Calculated properties

HSE predicts that a (110) slab of CoAsO<sub>4</sub> in Imma (film 10.0 angstroms in thickness) has a conduction band minimum below the vacuum level of 4.2 eV.

r2SCAN+rVV10 gives a (110) slab of Mg<sub>2</sub>CdN<sub>2</sub> in I4/mmm (film 6.6 angstroms in thickness) a conduction band minimum below the vacuum level of 3.6 eV.

PBEsol+D3(BJ) gives the (010) surface of LaAuS2 in C2/m (4.6 Å film) a conduction band minimum below the vacuum level of 3.2 eV.

mBEEF gives a sheet of LuInI6 in C2 (2 layers) a conduction band minimum below the vacuum level of 4.7 eV.

r²SCAN gives Ga substituting for Al in a sheet of AlAsSiS (1 in 12) (remark: doubtful) a conduction band minimum below the vacuum level of 3.8 eV.

MS0 gives a (100) slab of CdSbP in C2 (film 8.8 angstroms in thickness) a conduction band minimum below the vacuum level of 4.1 eV.

r²SCAN predicts that a (11-20) slab of ordered Sn<sub>0.4</sub>Ge<sub>0.6</sub>Se<sub>0.2</sub>Te<sub>0.8</sub> in R3m (film 6.5 angstroms in thickness) (remark: doubtful: the cell's symmetry or starting geometry may have kept it from a lower structure) has a conduction band minimum below the vacuum level of 4.2 eV.

TASK predicts that a (100) slab of HgSe in Pmmn (film 10.8 angstroms in thickness) has a conduction band minimum below the vacuum level of 4.5 eV.

HSE predicts that a neutral Mn vacancy defect (Vac<sub>Mn</sub>) in a sheet of Ca<sub>2</sub>MnI<sub>6</sub> (36 atoms/cell) has a conduction band minimum below the vacuum level of 6.9 eV.

r²SCAN gives a (001) slab of β-OsP<sub>4</sub> (film 11.7 angstroms in thickness) a conduction band minimum below the vacuum level of 4.8 eV.

GGA-PBEsol gives a (100) slab of AgHg<sub>2</sub>AlSe<sub>4</sub> in I-42m (film 12.0 angstroms in thickness) a conduction band minimum below the vacuum level of 4.9 eV.

HISS+SOC gives a (11-20) slab of ordered Ba<sub>0.5</sub>Ca<sub>0.5</sub>As in P-6m2 (film 9.4 angstroms in thickness) a conduction band minimum below the vacuum level of 2.4 eV.

r2SCAN+rVV10 predicts that a 2D sheet of ordered Hf<sub>0.4</sub>Zr<sub>0.6</sub>S<sub>1.4</sub>Se<sub>0.6</sub> in Cm (2-layer) has a conduction band minimum below the vacuum level of 5.2 eV.

HSE gives a (010) slab of ordered In<sub>0.25</sub>Al<sub>0.75</sub>Sb in Cm (film 6.6 angstroms in thickness) a conduction band minimum below the vacuum level of 4.6 eV.

GGA-PBEsol predicts that the (110) surface of PdAg2F5 in C2/c (9.6 Å film) has a conduction band minimum below the vacuum level of 5.4 eV.

HSE gives a (11-20) slab of CdGaSbTe in R3m (film 8.8 angstroms in thickness) a conduction band minimum below the vacuum level of 3.6 eV.

GGA-PBEsol gives a (010) slab of SrMg<sub>2</sub>CrN<sub>4</sub> in Pmn2<sub>1</sub> (film 11.2 angstroms in thickness) a conduction band minimum below the vacuum level of 2.8 eV.

N12-SX predicts that a 2D sheet of AgGaP<sub>2</sub>S<sub>6</sub> in C2 (2-layer) has a conduction band minimum below the vacuum level of 4.0 eV.

GGA-PBEsol predicts that a (100) slab of Ga<sub>4</sub>AlN<sub>3</sub>P<sub>2</sub> in C2 (film 3.8 angstroms in thickness) has a conduction band minimum below the vacuum level of 4.6 eV.

HSE06+D3 gives a 2D sheet of Na<sub>2</sub>PdCl<sub>6</sub> in R-3 (1L) a conduction band minimum below the vacuum level of 5.6 eV.

r²SCAN gives a (100) slab of MgAl<sub>2</sub>GeN<sub>4</sub> in I-42m (film 11.3 angstroms in thickness) a conduction band minimum below the vacuum level of 5.8 eV.

r2SCAN+rVV10 predicts that a (010) slab of InAl<sub>2</sub>AsSb<sub>2</sub> in Imm2 (film 19.4 angstroms in thickness) has a conduction band minimum below the vacuum level of 4.2 eV.

N12-SX gives the (100) surface of GaAl4P4As in Imm2 (3.9 Å film) a conduction band minimum below the vacuum level of 3.4 eV.

HSE gives a (010) slab of InGa<sub>2</sub>P<sub>2</sub>Sb in Imm2 (film 4.1 angstroms in thickness) a conduction band minimum below the vacuum level of 3.4 eV.

r²SCAN gives a (100) slab of ordered Ga<sub>0.2</sub>Al<sub>0.8</sub>As<sub>0.4</sub>Sb<sub>0.6</sub> in I-4m2 (film 4.2 angstroms in thickness) a conduction band minimum below the vacuum level of 3.8 eV.

PBEsol+D3(BJ) gives a 2D sheet of Sb<sub>2</sub>SeTe<sub>2</sub> in P-1 (2-layer) a conduction band minimum below the vacuum level of 4.6 eV.

GGA-PBEsol predicts that a sheet of Sb4Se3Te3 (remark: doubtful) has a conduction band minimum below the vacuum level of 4.6 eV.

BLYP predicts that a (11-20) slab of In<sub>4</sub>AlN<sub>2</sub>As<sub>3</sub> in R3m (film 7.8 angstroms in thickness) has a conduction band minimum below the vacuum level of 4.1 eV.

HSE predicts that a thin (100)-oriented layer of YInGaN<sub>3</sub> (~11 Å thick, indexed on the ordered crystal's axes, outermost N replaced by Sb) has a conduction band minimum below the vacuum level of 3.8 eV.

LAK gives a (001) slab of Li<sub>9</sub>BiSb<sub>2</sub> in Immm (film 13.9 angstroms in thickness) a conduction band minimum below the vacuum level of 2.7 eV.

r²SCAN predicts that a (100) slab of ordered In<sub>0.5</sub>Ga<sub>0.5</sub>S in C2/c (film 11.7 angstroms in thickness) has a conduction band minimum below the vacuum level of 5.1 eV.

TM gives a (100) slab of Al<sub>2</sub>S<sub>3</sub> in C2/m (film 22.3 angstroms in thickness) a conduction band minimum below the vacuum level of 4.4 eV.